Calculated properties

Compound; Space group; Case; Functional; Average distance d_avg from Nb to the 4 nearest atoms [angstrom]; Average distance d_avg from Ta to the 4 nearest atoms [angstrom]
Y2TaNbO8; P2; 1 + 1 superlattice; PBEsol; 1.915; 1.927